Calculated properties

PW6B95-D3(BJ)//ωB97X-D3(BJ) predicts that the gas-phase reaction Si(CH3)3(N(CH3)2) + C6H5OH → Si(CH3)3(OC6H5) + HN(CH3)2 (second reactant: a molecular model of a phenolic hydroxyl; surface modeled: an oxidised carbon mask, or a resist) (remark: not checked against measurements) has a ΔH_rxn at 298 K of -50.6 kJ mol⁻¹.

r2SCAN + one-dimensional multiphonon theory with HSE06 coupling gives an oxygen interstitial in m-HfO2 (net spin 1 μB at charge -1 and 0 μB at charge -2) (remark: one charge is never the lowest (negative U); the host also self-traps holes; from an extrapolated curve; other routes probably dominate; near or past the s-wave limit, so it only shows fast capture; such values missed their lab check badly, and real capture can be far faster) a hole trapping cross-section at room temperature, direct multiphonon mechanism, trap charge -2 before capture of 1.8e-14 cm².

ωB97X-V gives the product complex for the gas-phase ligand-exchange reaction MoOCl4 + AlH3 → MoH(O)Cl3 + AlH2Cl (singlet) a Σq_Hirshfeld (atoms of reactant 1) of -0.17 e.

r2SCAN+rVV10 gives the reaction C3H9OSi* + H2 → C3H10OSi + H* at a full inhibitor layer of chlorotrimethylsilane (bound by SiMe3Cl + H* → SiC3H9* + HCl; 2.7 per nm²) on amorphous Al2O3 with 7.2 OH per nm² (1.11 nm² cell) (remark: this method missed its lab check on layers' densities and losses; one patch of a glass that a learned potential made; other bonds change too; the slab has a lower form) a reaction energy from the separated reactants to the adsorbed products of 0.99 eV, an E(separated products) − E(separated reactants) of 2.26 eV and a desorption energy E_des of the gas-phase product of 1.27 eV.

r2SCAN-D4//PBE0-D3(BJ) gives the gas-phase reaction Ti(NiPr2)(OMe)3 → Ti(NHiPr)(OMe)3 + propene (remark: not checked against measurements) a one-step activation enthalpy at 298 K of 265.1 kJ mol⁻¹.

HISS + one-dimensional multiphonon theory with HSE06 coupling gives a technetium-for-gallium substitution in wurtzite GaN in P63mc (net spin 2 μB at charge +2 and 1 μB at charge +1) (remark: such values missed their lab check badly, and real capture can be far faster) a hole trapping cross-section at room temperature, direct multiphonon mechanism, trap charge +1 before capture of 2.4e-23 cm².

harmonic transition-state theory on optB88-vdW//rev-vdW-DF2 predicts that the reaction MoOI* → MoO* + I* on Mo/Si-terminated tetragonal MoSi2(110) (remark: the same calculation in rev-vdW-DF2 missed its lab check on barriers; the saddle has no imaginary mode on a rigid slab) has a log10 of the forward rate constant in s⁻¹ at 200 °C of -3.3, a log10 of the forward rate constant in s⁻¹ at 300 °C of -0.6, a log10 of the forward rate constant in s⁻¹ at 400 °C of 1.4 and a log10 of the reverse rate constant in s⁻¹ at 300 °C, per site at unit coverages of 9.2.

BEEF-vdW on rev-vdW-DF2 geometries gives an ordered monolayer of the phosphonic acid C18H39O3P (R-PO(OH)2 → RPO3* + H2, R = octadecyl) on bare Cu(111) substrate (5.21 molecules per nm², 2 per cell) (remark: not checked against measurements) a surface work function prior to functionalisation of 4.99 eV.

r2SCAN with HSE06 band edges predicts that a manganese-for-gallium substitution in ZnInGaO4 in R3m (remark: less sure for a partly filled d or f shell; the carriers may be the host's own; a charge may not be stable; the host's gap may be too narrow; this method missed its lab check) has a transition level ε(2+/1+) measured from the VBM of 0.39 eV and a transition level ε(2+/1+) measured down from the CBM of 2.63 eV.

PBEsol + dilute-defect thermodynamics gives a vacancy on the aluminum sublattice in Pt2Al3 in P-3m1 (site of multiplicity 1 and symmetry -3m.) (remark: the same calculation in r2SCAN missed its lab check on diffusion in compounds) an apparent activation energy of defect formation at 300 °C in the perfectly stoichiometric compound of 1.83 eV, an effective formation energy at 300 °C with 0.2 at.% excess Al of 2.50 eV and an effective formation energy at 300 °C with 0.2 at.% excess Pt of 1.02 eV.

transition-state theory on r2SCAN+rVV10 predicts that the reaction Ru(tmm)(CO)3 → Ru(tmm)(CO)2* + CO (Ru(tmm)(CO)3 = tricarbonyl(trimethylenemethane)ruthenium) at a full inhibitor layer of acetic acid (bound by AcOH + OH* → C2H3O2* + H2O; 0.7 per nm²) on amorphous SiO2 with a methylated surface, used as a model of SiOCH, having 2.8 Si-CH3 and 1.4 OH per square nanometer (1.45 nm² cell, gas at 10 Pa) (remark: not checked against measurements; one patch of a glass that a learned potential made; the slab may have a lower form; with estimated vibrations) has an Ea for desorption of the gaseous product (Arrhenius, 250 °C) of 0.11 eV, a log10 of the frequency factor for desorption of the gaseous product in s⁻¹ at 250 °C of 14.0 and a decadic logarithm of the rate constant for release of the gaseous product from the surface in s⁻¹ at 250 °C of 12.9.

HSE06 (relaxed in HSE06) predicts that F_O in amorphous In-Ga-Zn-O (In:Ga:Zn = 2:1:1) (at an O site originally bonded to Ga at 1.86 Å, Ga at 1.88 Å, Zn at 2.10 Å, In at 2.14 Å) (remark: a learned potential made the glass; not checked against measurements; one site in one model) has a ΔE_rxn of O vacancy filling (½F2 reference, charge 0 → +1, EF = EC, negative when favored) of -4.13 eV and a ΔE_rxn of O vacancy filling (½F2 reference, charge +2 → +1, EF = EC, negative when favored) of -4.38 eV.

transition-state theory on r2SCAN+rVV10 with RPBE's prefactor predicts that a single Mo adatom on Co(0001) with Ge in a quarter of its top layer (remark: not checked against measurements; functionals disagree on its spin; the added element's arrangement is assumed) has a hopping rate per path in the easiest direction at 25 °C of 5.1e+06 s⁻¹, a hopping rate per path in the easiest direction at 100 °C of 6.9e+07 s⁻¹, a hopping rate per path in the easiest direction at 250 °C of 1.4e+09 s⁻¹ and a hopping rate per path in the easiest direction at 400 °C of 7.1e+09 s⁻¹.

ωB97M-V/SMD//B3LYP-D4 with 12 explicit outer waters plus a DLPNO-CCSD(T) correction found without them gives the aqueous equilibrium [BiCl4(H2O)2]⁻ + Cl⁻ ⇌ [BiCl5(H2O)]²⁻ + H2O (remark: the same calculation in ωB97M-V/SMD missed its lab check; the method's mean absolute error on like measurements is 2.3 log units; a species may have a lower form) a common logarithm of the equilibrium binding constant at 25 °C of -0.4.

HSE06 on r2SCAN+rVV10 geometries gives a 5-layer stack of InSe in AbbA BccB CaaC AbbA BccB stacking (sites lettered from the bottom, anions in capitals) (remark: not checked against measurements) a computed energy gap of 1.4 eV.

rev-vdW-DF2 predicts that the reaction 31 NiCp2(g) + 6 Si2Cl6(g) + 49 H2(g) → Ni31Si12(s) + 62 CpH(g) + 36 HCl(g) (remark: this method missed its lab check, putting depositions too far uphill) has a reaction energy (electronic) of -23.00 eV, a ΔG_rxn (200 °C, each gas at 1 bar) of -31.51 eV, a ΔG_rxn (300 °C, each gas at 1 bar) of -34.14 eV and a ΔG_rxn (400 °C, each gas at 1 bar) of -36.49 eV.

harmonic transition-state theory on r2SCAN+rVV10//rev-vdW-DF2 gives the reaction Ru(acac)2(CO)2* → Ru(CH3C(O)CHC(CH2)O)(acac)(CO)2* + H* on Ru(0001) precovered with 1.9 acac per nm² (1.59 nm² cell, acac: acetylacetonate) (remark: the same calculation in rev-vdW-DF2 missed its lab check on clean surfaces' barriers; may be too fast, as any rise to the separated fragments isn't counted) a log10 of the forward rate constant in s⁻¹ at 200 °C of 12.1, a log10 of the forward rate constant in s⁻¹ at 300 °C of 12.2 and a log10 of the forward rate constant in s⁻¹ at 400 °C of 12.2.

HSE06 on r2SCAN geometries gives an In atom (bonded to 6 O; 3.37 Å from the defect) at an O vacancy (charge +2; the missing O was bonded to 1 In and 2 Ga; nearest metals Ga at 2.0 Å, In at 2.1 Å, Ga at 2.3 Å, Zn at 2.7 Å and In at 3.4 Å) in amorphous In-Ga-Zn oxide (In:Ga:Zn = 3:1:1) (remark: such values missed their lab check, which had only other elements; a learned potential made the glass; the sign means little, as η is near 1) a ¹¹⁵In C_Q of -150 MHz.

scalar-relativistic PBE0 predicts that an isolated neutral B–Na atom pair (lowest electronic state found, relative to the separate atoms) (remark: not checked against measurements) has an interaction energy at a separation of 0.05 Å of 11364.4 eV, an interaction energy at a separation of 0.07 Å of 7279.4 eV, an interaction energy at a separation of 0.1 Å of 4360.1 eV, an interaction energy at a separation of 0.125 Å of 3069.0 eV, an interaction energy at a separation of 0.15 Å of 2256.7 eV and an interaction energy at a separation of 0.2 Å of 1343.2 eV.

DFT (r2SCAN) gives an O vacancy with added H near the interface of amorphous Al2O3 on amorphous InGaZnO4 (0.4 Å into the amorphous Al2O3 from interface 2) (remark: one site in one model; includes a wider rearrangement of the stack; an unsure charge correction; a lower structure may be missing; the passivant doesn't stay bonded at the defect; not checked against measurements) an Eb (positive if bound) vs. interstitial H 5.2 Å into amorphous Al2O3, EF at the valence band maximum of amorphous InGaZnO4 of 0.66 eV and an E_bind (> 0 if bound) relative to interstitial H 5.2 Å into amorphous Al2O3, EF at CBM (a-InGaZnO4) of 0.66 eV.

HSE06 on r2SCAN geometries gives an O atom (bonded to 5 In; 3.69 Å from the defect) at interstitial H (charge -1; as a hydroxyl; nearest metals Zn at 2.5 Å, Zn at 2.6 Å, In at 2.6 Å, In at 2.6 Å and In at 2.8 Å) in a-In-Zn-O (cation ratio In:Zn = 2:1) (remark: such values missed their lab check; a learned potential made the glass; it may ionize in a larger cell; metals trap two of the electrons, and in HSE06 such forms are almost never as stable as charge +1; includes a lasting rearrangement of the glass) a ¹⁷O NMR quadrupolar coupling parameter C_Q of 3.28 MHz.

DFT (r2SCAN) predicts that polar orthorhombic (Pca21) HfO2 with Nd on 6.25% of the cation sites and compensating vacancies on 1.56% of the O sites ((001) film at -2% biaxial strain, one quasi-random Hf30Nd2O63 cell, single domain, axis 1 the long one and 3 along the polarization as counted from fluorite) (remark: not checked against measurements) has a stiffness matrix element C44 of 93 GPa, a stiffness matrix element C55 of 91 GPa and a stiffness matrix element C66 of 134 GPa.

PBEsol on rescaled r2SCAN geometries predicts that interstitial fluorine in Ta2N in P-31m (under 1 bar each of HF and H2, if no compound forms) (remark: not checked against measurements) has a log₁₀ ceq (dissolved F atoms per host atom, T = 100 °C) of -41.6, a log₁₀ ceq (dissolved F atoms per host atom, T = 400 °C) of -25.4 and a log₁₀ ceq (dissolved F atoms per host atom, T = 800 °C) of -17.8.

HSE06 on r2SCAN+rVV10 geometries gives t-phase ZrO2 (space group P42/nmc) with 3.12 cation% Gd and 3.12 cation% Ta (stress-free, one quasi-random Zr30GdTaO64 cell) (remark: not checked against measurements; 4f levels left out) a computed energy gap (counting any defect levels) of 5.6 eV.

transition-state theory with Eckart tunneling on PW6B95-D3(BJ)//ωB97X-D3(BJ) predicts that the gas-phase silylation reaction SiH2Cl2 + Si2Cl6 → SiHCl2SiCl3 + SiHCl3 (remark: not checked against measurements) has a log10(k∞/cm³ molecule⁻¹ s⁻¹) at 100 °C of -50.9, a log10(k∞/cm³ molecule⁻¹ s⁻¹) at 200 °C of -43.4, a log10(k∞/cm³ molecule⁻¹ s⁻¹) at 300 °C of -38.4 and a log10(k∞/cm³ molecule⁻¹ s⁻¹) at 400 °C of -34.9.

r2SCAN+rVV10//rev-vdW-DF2 predicts that the reaction Ti(NH3)CpCl3* → TiCpCl3* + NH3* on N/Ti-terminated TiN(100) (remark: this method puts whole depositions too far uphill) has a reaction energy relative to isolated adsorbed species, without coadsorbate interactions of 0.10 eV.

r2SCAN ΔSCF gives an Al atom (bonded to 5 O at 1.80 to 1.91 Å; 3.9 Å into the amorphous Al2O3 from the electrode's outer plane) in a stack of amorphous Al2O3 MIM capacitor with Ru(0001) electrodes (remark: atoms' shifts narrowly missed their lab check; one small model of the interface; the stack has a lower, rebuilt form; the shift's zero is unsure by a few tenths of an eV; the frozen core made Al's shifts 12% off in test molecules) an Al 2p CLS vs. mean BE in a-Al2O3 at 3–5.5 Å from the metal of -0.31 eV.

DFT-PBEsol predicts that Rh in Fm-3m (under a constant hydrostatic pressure of 8 GPa, in tension along [111], other stresses relaxed, stress and strain counted from the hydrostatic state) (remark: past the first instability in r2SCAN) has a true stress σ at a tensile strain of 10% of 39.1 GPa, a true stress σ at a tensile strain of 12.5% of 43.6 GPa, a true stress σ at a tensile strain of 15% of 46.7 GPa, a true stress σ at a tensile strain of 17.5% of 48.7 GPa, a true stress σ at a tensile strain of 20% of 49.8 GPa and a true stress σ at a tensile strain of 22.5% of 50.1 GPa.

PBEsol on rescaled r2SCAN geometries (VASP) predicts that substitutional Sb on the Si site at the (111) intrinsic stacking fault in SiC in F-43m (charge +1) (remark: not checked against measurements; uncertain by about 0.01 eV from the potential step across the fault) has a dopant segregation energy at the site closest to the fault plane, taken from the side of the polar fault with the lower dopant energy, negative values meaning segregation is favored of 0.105 eV and a minimum segregation energy over sites near the planar fault, for the side of the polar fault on which the defect has the lower energy, negative if bound to the fault of 0.031 eV.

a collision-limit estimate on CCSD(T)//PBE0-D3(BJ) predicts that the gas-phase reaction BMe2Et → BMeEt + Me (remark: not checked against measurements) has a common logarithm of an upper bound on the high-pressure-limit rate constant in s⁻¹ at 200 °C of -28.4, a common logarithm of an upper bound on the high-pressure-limit rate constant in s⁻¹ at 300 °C of -20.1 and a common logarithm of an upper bound on the high-pressure-limit rate constant in s⁻¹ at 400 °C of -14.3.

r2SCAN ΔSCF on r2SCAN+rVV10 geometries predicts that a surface N atom (bonded to H and 3 Al; level with the adsorbate-free surface's top heavy atom) beside reacted acetic acid (split into C2H3O2 (on Al) and H (on N)) on clean AlN(10-10) (coverage 1.08 per nm²) (remark: its lab check passed, but had no case like this; other products may be lower) has a N 1s binding energy (referenced to the vacuum level of the adsorbate-free surface, calibrated to one measured line) of 402.52 eV, a N 1s binding energy shift relative to the substrate peak of 1.41 eV, an initial-state N 1s chemical shift referenced to the substrate signal of 0.66 eV and a N 1s final-state shift vs. the substrate line of 0.75 eV.

hybrid DFT (HSE06) predicts that interstitial osmium in diamond cubic Si in Fd-3m (charge -1, spin 1/2, about D2d symmetry, nucleus: Os with 10 Si at 2.46 to 2.71 Å, part of the defect and with the most spin) (remark: transition-metal guests' couplings missed their lab check; much of the isotropic part may be the PAW potential's error; the PAW potential made test molecules' isotropic parts too large; the orbital term is left out, and may be large; the isotropic part lacks core polarization; in a test radical the isotropic part was over 25% off the all-electron value) has a ¹⁸⁹Os HFC constant a_iso of -147 MHz.